amorphous As46Se54 by r²SCAN (remark: a learned potential made the glass) => εs 11.0
amorphous Zn50Ge19W16Hf15 oxide by r²SCAN (remark: a learned potential made the glass) => εs 13.1